Simulation summary

The band of the rock of CH3 bonded to C (mixed with the rock of CH2 bonded to C and N; the 3rd highest in wavenumber of 4 such; one mode per cell) at the reacting site after the step Ge-H* + Hf(NEtMe)4 → Ge-Hf(NEtMe)3* + HNEtMe on (2×1)-reconstructed Ge(100) surface with each dimer atom capped by a single H (slab model with a cell area of 1.3 nm²) was studied in PBEsol (remark: the product may have lower forms), where its harmonic wavenumber equals 762 cm-1.